Computed values

Pt2Pr3P (0 1 0) (Cmmm, orthorhombic) was studied in the study of adsorption in HSE06+D4 (starting from PBEsol's structures), where its HSE06-D4 adsorption energy of CH3 equals 0.35 eV.